Simulation summary

Calculations on an O atom (bonded to 1 Ga and 2 Zn at 1.85 to 1.90 Å) in amorphous multicomponent oxide with In, Ga and Zn cations in a mole ratio of 1:1:4 (quenched structure 3, no defects) with DFT-r2SCAN (remark: such values missed their lab check; a learned potential made the glass) yield a ¹⁷O C_Q of 3.89 MHz and a quadrupolar asymmetry of 0.41.